When GeO4W (C2/m) is calculated with r2SCAN+U, the theoretical bandgap energy is 1.61 eV.

When C11b CuZr2 is calculated with r2SCAN+rVV10, the theoretical bandgap energy is 0.00 eV. Measurements on it find a band gap of 0 eV (a metal, no gap).

We ran BEEF-vdW on Re2SiTi (Fm-3m) and found that its theoretical bandgap energy is 0.00 eV.

We ran DFT-PBEsol on BiBrCl5Li3 (P1) and found that its theoretical bandgap energy is 3.61 eV.

We ran DFT (r2SCAN) on cubic antiperovskite HLi3S and found that its theoretical bandgap energy is 4.93 eV.

We ran hybrid DFT (HSE06) on Ba2O6TaTl (C2/m) and found that its theoretical bandgap energy is 3.77 eV.

When AsCa3Sb (R-3) is calculated with DD-r2SCANH with spin-orbit coupling, the theoretical bandgap energy is 2.24 eV.

We ran DFT (r2SCAN) on RaPd2As (P4/nmm) and found that its theoretical bandgap energy is 0.00 eV.

We ran hybrid DFT (HSE06) on BeH4Na2 (P21/m) and found that its theoretical bandgap energy is 5.70 eV.

We ran hybrid DFT (HSE06) on O6Pb2TiZr (R3) and found that its theoretical bandgap energy is 3.75 eV.

We ran hybrid DFT (HSE06) on BF5In2 (P-1) and found that its theoretical bandgap energy is 2.53 eV.

We ran G0W0 with spin-orbit coupling on AsHSr2 (R-3m) and found that its theoretical bandgap energy is 2.23 eV.

When O6Pb2SbY (Fm-3m) is calculated with hybrid DFT (HSE06), the theoretical bandgap energy is 3.61 eV.

When WOCl2 (C2/m) is calculated with r2SCAN+rVV10, the theoretical bandgap energy is 0.00 eV.

When K2O2Zn (I4/mmm) is calculated with DFT (r2SCAN), the theoretical bandgap energy is 2.50 eV.

We ran hybrid DFT (HSE06) on TbPO4 (Cmcm) (remark: 4f levels left out) and found that its theoretical bandgap energy is 8.00 eV.

When Ag2HgAl2Se5 (Cm) is calculated with hybrid DFT (HSE06), the theoretical bandgap energy is 0.99 eV.

When BaPdF6 (R-3m) is calculated with DFT (r2SCAN), the theoretical bandgap energy is 2.52 eV.

When F3InMg (Pm-3m) is calculated with hybrid DFT (HSE06), the theoretical bandgap energy is 3.70 eV.

When K2AuNbO4 (Amm2) is calculated with hybrid DFT (HSE06), the theoretical bandgap energy is 2.83 eV.

We ran hybrid DFT (HSE06) on KBaP (Pnma) and found that its theoretical bandgap energy is 1.65 eV.

We ran r2SCAN+rVV10 on BiClPb2 (R-3m) and found that its theoretical bandgap energy is 0.00 eV.

We ran hybrid DFT (HSE06) on AgCr2Li3O8 (P-1) and found that its theoretical bandgap energy is 2.57 eV.

We ran hybrid DFT (HSE06) on AsK2Mn2P (P4mm) and found that its theoretical bandgap energy is 1.86 eV.

We ran r2SCAN+rVV10 on CI3Y3 (P21/m) and found that its theoretical bandgap energy is 0.00 eV.

When cristobalite-like GeSe2 (I-42d) is calculated with hybrid DFT (HSE06), the theoretical bandgap energy is 2.37 eV. As measured, GeSe2 (amorphous) has an optical gap of 2.2 eV (optical absorption).

We ran DD-r2SCANH with spin-orbit coupling on H2PRbS4 (Fdd2) and found that its theoretical bandgap energy is 5.17 eV.

We ran r2SCAN+U+rVV10 on cubic perovskite TlMnCl3 (Pm-3m) and found that its theoretical bandgap energy is 4.18 eV.

We ran hybrid DFT (HSE06) on Na2O3Ti (P21/c) and found that its theoretical bandgap energy is 5.40 eV.

When Li2Mg2In3P5 (I-4m2) is calculated with an optimally tuned hybrid with spin-orbit coupling, the theoretical bandgap energy is 2.05 eV.

We ran DFT-PBEsol on Mg2PdSb (Fm-3m) and found that its theoretical bandgap energy is 0.00 eV.

When CaLaLiSe3 (Imm2) is calculated with hybrid DFT (HSE06), the theoretical bandgap energy is 2.53 eV.